With r2SCAN+SOC, we obtain for Nb2VSi2 in P4/mbm a formation energy per atom of -0.66 eV atom⁻¹.